Simulation summary

gaseous Zr(SH)2, name: bis(sulfanyl)zirconium by PBE0-D3(BJ)//ωB97X-D3(BJ) (remark: the singlet is spin-contaminated, so the true gap may differ much; a ground state's spin is unsure) → electronic energy of the singlet relative to the triplet 0.12 eV
gaseous Ta(NEtMe)2⁺, triplet, rearranged, cation of: bis(ethylmethylamido)tantalum by B2GP-PLYP-D3(BJ)//ωB97X-D3(BJ) (remark: the singlet is spin-contaminated, so the true gap may differ much; a ground state's spin is unsure) → electronic energy of the singlet relative to the triplet 0.08 eV
gaseous Te(tBu)⁺, triplet, cation of: (tert-butyl)tellurium by ωB97M-V//ωB97X-D3(BJ) (remark: the singlet is spin-contaminated, so the true gap is probably about twice this) → electronic energy of the singlet relative to the triplet 0.32 eV
gaseous Ta(NtBu)H2⁻, triplet, anion of: (tert-butylimido)dihydridotantalum by B2GP-PLYP-D3(BJ)//ωB97X-D3(BJ) (remark: the singlet is spin-contaminated, so the true gap may differ much; a ground state's spin is unsure) → electronic energy of the singlet relative to the triplet -0.03 eV